With PBEsol, we obtain for CsCl-type TaW a density of states within about 0.4 eV of the Fermi energy of 0.734 states/eV per atom.

Calculations on Cd2TaN3 in No. 36 with HSE06+BSE yield a refractive index at λ = 589 nm from the Bethe–Salpeter equation of 2.768.

Calculations on NbMo5 in No. 12 with PBEsol yield a formation energy from the elements of -0.1 eV per atom.

Calculations on CaAuBi in No. 186 with LDA yield a density of states within about 0.4 eV of the Fermi energy of 0.269 states/eV per atom.

With rev-vdW-DF2, we obtain for a freestanding sheet of Pb2Bi2S5 (two layers, parallel, S over a deeper S) a valence band maximum below the vacuum level of 6.2 eV.

Calculations on BaSr2Mg in P4mm with MACE-MPA-0 (machine-learned potential) yield a C44 of 12.52 GPa, a highest zone-center phonon frequency of the computed cell of 150.8 1/cm, a ν (Hill average) of 0.232, a polycrystalline P-wave velocity of 3.051 km/s, a shear sound speed (polycrystalline) of 1.802 km/s and a θ_D^el of 163.7 K.

With r2SCAN, we obtain for InSb2 in No. 191 a crystal density of 7.089 g/cm3, a mean distance to the closest neighbouring atom of 3.185 Å, a unit-cell edge length a of 5.476 Å, a c lattice constant of 3.232 Å and a mean separation ⟨d⟩ between indium and its 14 closest neighbors of 3.505 Å.

Calculations on Mn5Fe in No. 65 with PBEsol (remark: doubtful) yield a density of states within about 0.4 eV of the Fermi energy of 1.201 states/eV per atom, a DOS spin polarization near E_F of -5.01 %, a polycrystalline shear modulus in the Voigt-Reuss-Hill approximation of 127.2 GPa, a polycrystalline Young's modulus (Hill) of 314.7 GPa, a highest zone-center phonon frequency of the computed cell of 301.5 1/cm and a largest local magnetic moment (spin contribution) of 1.507 Bohr magnetons.

Calculations on Fe3Pd4Ni in No. 139 with HSE06 (remark: doubtful: the cells may be in different spin or electronic states, so their differences needn't come from the stated change) yield a net spin moment of 1.5 μ_B/atom.

With HSE06, we obtain for Ca2Pb4Te3Se3 in Pmmn (2 + 2 superlattice) a mean separation ⟨d⟩ between selenium and its 6 closest neighbors of 3.116 Å.

With PBEsol+DMFT, we obtain for MnPtSe2S2 in No. 8 (1 + 1 superlattice) a largest local d moment surviving at long times in the paramagnet of 3.356 Bohr magnetons and a largest instantaneous d-shell magnetic moment of 3.569 Bohr magnetons.

With HSE06, we obtain for B2AsP in No. 115 (2 + 2 superlattice) a median optical transition energy of 7.002 eV.